We ran r2SCAN meta-GGA on AgBaGe2 (Cmcm) and found that its resistivity–mean free path product along the worst axis is 160 ×10⁻¹⁶ Ω m².